Simulation summary

Formula; Symmetry; System; Theory; Computed band gap [eV]
OsTlOCl4; C2/m; -; rVV10; 0.00
cubic IrGe2 (110) surface; Fm-3m; 4.2 Å thick layer; HSE06; 0.00